Calculated properties

[r2SCAN] Fr4ZnAsP [R3m]: volume = 46.8 Å³ per atom
[r2SCAN] Co4Ni2Al3In3 [I4/mmm]: volume = 13.4 Å³ per atom
[LDA] NiAlP [P-6m2, No. 187]: volume = 13.1 Å³ per atom
[HSEsol+SOC] BaIn2Ga2 [I4/mmm], at 4 GPa: volume = 23.3 Å³ per atom
[PET-OMat-S (machine-learned potential)] Pd2NbP2 [P-3m1, No. 164]: volume = 16.0 Å³ per atom
[r2SCAN] Ru2DyP2 [I4/mmm, No. 139]: volume = 15.6 Å³ per atom
[PET-OMat-S (machine-learned potential)] AlGaS3 [Cc, No. 9], +1% [001] uniaxial strain: volume = 22.9 Å³ per atom
[r2SCAN] Zn2Mg3Ca3 [P-62m, No. 189]: volume = 27.0 Å³ per atom
[PET-MAD-S 1.6 (machine-learned potential)] AlTlZnSe3Te [P1, No. 1], (001) plane strained biaxially by -1.5%: volume = 27.4 Å³ per atom
[MACE-MPA-0 (machine-learned potential)] AgPdZr4 [Cmmm, No. 65]: volume = 20.7 Å³ per atom
[HSE06] RbSrCaO6I [R3], at 10 GPa: volume = 14.3 Å³ per atom
[PBEsol] GaAl2N2As [P21]: volume = 13.8 Å³ per atom
[PET-OMat-S (machine-learned potential)] InCu2TlCl6 [R-3, No. 148], 1 GPa: volume = 27.0 Å³ per atom
[PET-MAD-S 1.6 (machine-learned potential)] ZnBe3Se4 [P-43m, No. 215], (110) plane strained biaxially by +1%: volume = 18.8 Å³ per atom
[PET-MAD-S 1.6+D3(BJ) (machine-learned potential)] In2AlGaS2Se2 [Pm]: volume = 25.3 Å³ per atom
[PET-OMat-S (machine-learned potential)] CoLa2Si [R3m, No. 160]: volume = 28.3 Å³ per atom